Computed values

A Cl atom (bonded to Ir of the surface) of reacted TaCl5 (split into Cl4Ta (on Ir and O) and Cl (on Ir)) on Ir(111)-(2×2)-O (θ = 1/4, fcc sites) (coverage 0.98 per nm²) was studied in r²SCAN on r²SCAN+rVV10 geometries (remark: other products may be lower), where its Q_Bader of Cl (ground state) equals -0.37 e, its final-state Bader charge of Cl, including the core-hole charge equals 0.07 e and its core-hole-induced increase in the adsorbate's Bader electron count (overestimates CT) equals 0.64.

Within optB88-vdW//rev-vdW-DF2, loss of one H atom from adsorbed AlH₃ to the surface, forming AlH₂* and H*, on Al-terminated RuAl(100) (remark: the same calculation in rev-vdW-DF2 missed its lab check) is found to have an energy barrier for the surface reaction from the adsorbed initial state of 0.84 eV and a transition-state energy relative to the gas-phase reactant of -1.53 eV.

An N atom (bonded to 1 N at 1.34 Å and 3 Ti at 1.94 to 2.01 Å; 2.6 Å from the defect's centre; 0.3 Å into the electrode from the electrode's outer plane) at interstitial F (2.3 Å into the electrode from the electrode's outer plane) in a stack of amorphous HfO₂ film with TiN(001) top and bottom electrodes and 5.2 × 10¹⁴ cm⁻² of extra oxygen was studied in PBEsol ΔSCF on r²SCAN geometries (remark: atoms' shifts narrowly missed their lab check; one small model of the interface; the stack has a lower, rebuilt form; includes a wider rearrangement of the stack; atoms move off their sites; a lower structure may be missing), where its N 1s binding energy relative to the Fermi level, calibrated to one measured line equals 397.60 eV, its N 1s core-level shift (CLS) referenced to the mean binding energy within the electrode in the absence of the defect equals 0.10 eV, its N 1s core-level shift in the initial-state approximation, relative to the average for atoms inside the electrode in the absence of the defect equals -0.12 eV and its screening term of ΔBE(N 1s) vs. avg. BE inside the electrode without the defect equals 0.22 eV.

Within scalar-relativistic PBE0, the isolated neutral P–La diatomic system (lowest electronic state found, relative to the separate atoms) (remark: not checked against measurements) is found to have a V(r = 1.2 Å) of 70.70 eV, a V(r = 1.3 Å) of 46.54 eV, a V(r = 1.4 Å) of 29.78 eV, a V(r = 1.5 Å) of 18.30 eV, a V(r = 1.6 Å) of 10.53 eV and a V(r = 1.8 Å) of 1.658 eV.

loss of one H atom from adsorbed SiH₂N(CH₃)₂ to the surface, forming SiHN(CH₃)₂* and H*, on Si-terminated CoSi₂(111) was studied in harmonic transition-state theory on rev-vdW-DF2 (remark: this method missed its lab check on barriers), where its log10(kf/s⁻¹) at 200 °C equals 7.4, its log10(kf/s⁻¹) at 300 °C equals 8.4, its log10(kf/s⁻¹) at 400 °C equals 9.1 and its lg(k_rev/s⁻¹) at 300 °C, site-normalised, unit coverages equals 8.3.

Within LAK on r²SCAN geometries, an O atom (bonded to 2 Ga and 1 Zn at 1.84 to 1.97 Å) in amorphous In-Ga-Zn oxide (In:Ga:Zn = 1:2:1) (defect-free, quenched sample 2) (remark: such values missed their lab check; a learned potential made the glass; the sign means little, as η is near 1) is found to have a ¹⁷O quadrupole coupling constant (C_Q) of 5.12 MHz.

An O atom (bonded to 1 Si at 1.57 Å and 1 Hf at 1.94 Å with an angle of 162°; 2.8 Å from the defect's centre; 0.7 Å into the amorphous SiO2 from the interface) at an O vacancy (charge 0; 1.8 Å into the monoclinic HfO2 from the interface) in a stack of monoclinic HfO₂(001) slab supported on non-crystalline SiO₂ was studied in r²SCAN ΔSCF on HSE06 geometries (remark: atoms' shifts narrowly missed their lab check; one small model of the interface; includes this model's interface dipole), where its O 1s BE shift vs. the mean BE inside defect-free m-HfO₂ equals -0.13 eV.

The reaction Mg* + Cl* + CH3OH(g) → Mg(OCH3)* + HCl(g) at a top Mg atom (originally bonded to 5 Cl) on (101̄4) MgCl₂ surface (1.56 nm² cell) was studied in rev-vdW-DF2//r²SCAN+rVV10 (remark: not checked against measurements), where its reaction energy of ligand uptake equals 0.17 eV.

Within scalar-relativistic PBE0, the isolated neutral Tc–Rh diatomic system (lowest electronic state found, spin-unrestricted) (remark: unlike r2SCAN's) is found to have a net number of unpaired electrons at 1.3 Å of 0.00 and a net number of unpaired electrons at 1.8 Å of 2.

cyclo[CH2CH2CH2CH2CH2CH2] adsorbed on Ru(10-11) was studied in optB88-vdW//rev-vdW-DF2 (remark: the same calculation in rev-vdW-DF2 missed its lab check), where its E_ads (negative if bound) equals -0.83 eV and its formation energy (reference species: CH₄(g), H₂(g)) equals 3.00 eV.

The mean spectrum of 8 random O atoms in a-In–Ga–Zn–O with cation ratio In:Ga:Zn = 5:1:3 (defect-free, quenched sample 2, 1 eV broadening, energy scale calibrated to ZnO's measured peak) was studied in LAK with a full core hole on r²SCAN geometries (remark: not checked against measurements; a learned potential made the glass), where its peak absorption cross section at the oxygen K edge (1st peak out of 2) equals 0.83 Mb and its σ_peak (O K-edge, 2nd of 2 peaks) equals 0.82 Mb.

Within HSE06 ΔSCF, an In atom (bonded to 5 O at 1.98 to 2.43 Å; 3.3 Å from the defect's centre; 0.7 Å into the amorphous SiO2 from the interface) at an O vacancy (charge 0; 1.3 Å into the amorphous InGaZnO4 from the interface) in a stack of amorphous SiO2 on amorphous InGaZnO4 (remark: atoms' shifts narrowly missed their lab check; one small model of the interface; includes a wider rearrangement of the stack) is found to have a ΔEB(In 3d) relative to the same atom in the defect-free system of 0.51 eV.

Within transition-state theory on rev-vdW-DF2//r²SCAN+rVV10, GaCl3 adsorbed on a full inhibitor layer of (dimethylamino)trimethylsilane (bound by SiMe3(NMe2) → SiC5H14N* + ½ H2; 2.0 per nm²) on bare Mo(110) slab (1.54 nm² cell) (remark: not checked against measurements; with estimated vibrations) is found to have an Arrhenius activation energy for molecular desorption (250 °C) of 1.76 eV, a log10(k_des/s⁻¹) for molecular desorption at 150 °C of -3.7, a log10(k_des/s⁻¹) for molecular desorption at 250 °C of 0.3 and a log10(k_des/s⁻¹) for molecular desorption at 350 °C of 3.0.

Within ωB97X-D3(BJ), gaseous CrO(OH)⁻ (quintet, anion of: hydroxooxochromium) is found to have a ZPE of 0.393 eV.

Within B2GP-PLYP-D3(BJ)//ωB97X-D3(BJ), the gas-phase dissociation Hf(OMe)4 → Hf(OMe)3 + OCH3 (remark: not checked against measurements) is found to have a BDE at 0 K of 5.16 eV.

Ti substituting for Hf at the 180° domain wall on (010) in ferroelectric orthorhombic (Pca2_1) Hf₀.₅Zr₀.₅O₂ (with the tetragonal pattern reversed and the polar layers in register, which is locally Pbca, cations ordered in planes that alternate along c, charge 0, defect at (0, 0, 0) of the non-polar parent's cell, one defect per 53 Å² of wall) was studied in HSE06 on r²SCAN+rVV10 geometries (remark: not checked against measurements), where its binding energy of the defect to the domain wall, positive for attraction equals -0.003 eV and its absolute value of the defect energy difference between the two domains equals 0.001 eV.